Simulation summary

the gas-phase DEA channel ZrF3(OH) + e⁻ → ZrF3⁻ + OH was studied in PBE0-D3(BJ)//ωB97X-D3(BJ) (remark: not checked against measurements), where its 0 K thermochemical threshold energy equals 4.49 eV.

Within CCSD(T)//ωB97X-D3(BJ), the polar dissociation of an isolated NbO2F molecule to NbOF⁺ and O⁻ by electron impact (remark: not checked against measurements; some of this molecule's thresholds have a large triples correction) is found to have a 0 K thermochemical threshold energy of 13.50 eV.

Within CCSD(T)//ωB97X-D3(BJ), dissociative electron capture by gaseous ZrCl2Br to give ZrClBr + Cl⁻ (remark: not checked against measurements) is found to have a 0 K thermochemical threshold energy of 1.74 eV.

Within PBE0-D3(BJ)//ωB97X-D3(BJ), the gas-phase dissociative electron attachment e⁻ + SiFClBr2 → SiClBr2⁻ + F (remark: not checked against measurements) is found to have a 0 K thermochemical threshold energy of 3.25 eV.

Within CCSD(T)//ωB97X-D3(BJ), the gas-phase ion-pair process e⁻ + SeO(OH) → SeO⁺ + OH⁻ + e⁻ (remark: not checked against measurements) is found to have a 0 K thermochemical threshold energy of 10.67 eV.

Within B2GP-PLYP-D3(BJ)//ωB97X-D3(BJ), the gas-phase electron-impact dissociative ionization CF3COOH + e⁻ → CF3CO2⁺ (weakly bound complex) + H + 2e⁻ (parent molecule: trifluoroacetic acid) (remark: this method's mean absolute error is over its lab check's limit) is found to have a 0 K thermochemical threshold energy of 12.15 eV.

the gas-phase dissociative ionization e⁻ + AlMe(OH) → AlMe⁺ + OH + 2 e⁻ was studied in r2SCAN-D4//ωB97X-D3(BJ) (remark: not checked against measurements), where its 0 K thermochemical threshold energy equals 11.74 eV.

Within B2GP-PLYP-D3(BJ)//ωB97X-D3(BJ), dissociative electron ionisation of an isolated MoOFCl molecule into MoFCl⁺, atomic oxygen and 2 outgoing electrons (remark: not checked against measurements) is found to have a 0 K thermochemical threshold energy of 15.61 eV.